Computed values

We ran LDA on a (1 1 0) slab of Nb-Rh-Zn compound Nb2Rh3Zn (P4/mmm) (6.1 Å thin film) and found that its density of states within about 0.2 eV of the Fermi energy is 0.852 states/eV per atom.

When a (1 0 1) slab of Zr-Ni-Ga compound Zr4NiGa (P4/mcc) (8.2 Å thin film) is calculated with HSE06, the calculated electronic band gap is 0.0 eV.

When GaAl3P3Bi (R3m) is calculated with HISS, the atomic volume is 23 A^3/atom.

When a neutral S vacancy (site 9 of 9) in a sheet of HfSn4S9Se (30-atom cell) is calculated with optB88-vdW, the ionization potential (IP) is 5.8 eV.

We ran r2SCAN+rVV10 on Mo2VSe2Te4 (P3m1) and found that its largest local magnetic moment (spin contribution) is 1.263 Bohr magnetons.

We ran PET-OMat-S (machine-learned potential) on silicon replacing gallium (Si_Ga) in Ni-Zn-Ga compound Ni3Zn3Ga (R-3m) (1 in every 4 substituted) and found that its substitution energy E_sub is -0.1 eV.

When the (100) surface of BaPdO3 (C2/m) (9.7 Å film) is calculated with HSE06, the mean nearest-neighbor separation is 2.128 angstrom, the z_max − z_min of the slab's atomic positions is 7.950 angstrom and the minimum nearest-neighbour distance is 1.979 angstrom.

We ran PET-OMAD-S (machine-learned potential) on RbSrCl2Br (P4/mbm) and found that its atomic volume is 34 A^3/atom.

When an ultrathin sheet of Pb2ZnO2Cl2 (C2/m) (2 layers thick) is calculated with r2SCAN+rVV10, the cleavage energy Ecl is 0.4 J m-2.

We ran PBEsol on a (1 1 1) slab of Ti6Al2C (titanium aluminum carbide) (Fm-3m) (9.4 Å thin film) and found that its γ_surf is 2.1 J m-2.

When Mo substituting for Ti in ilmenite NiTiO3 (R-3) (12.5% Mo) is calculated with r2SCAN (remark: not the ground state; doubtful), the a-axis lattice constant is 5.030 angstrom, the c is 13.78 angstrom, the average distance from the impurity site to the 6 nearest atoms is 2.015 angstrom and the lattice volume change on a per-atom basis is 0.611 %.

We ran PBEsol+DMFT on an ultrathin sheet of titanium monotelluride (P4/nmm) (1-layer) and found that its largest long-lived d-shell local moment in the paramagnetic state is 0.228 Bohr magnetons, its largest instantaneous d-shell moment m_inst is 1.652 Bohr magnetons and its quasiparticle mass renormalization is 1.245.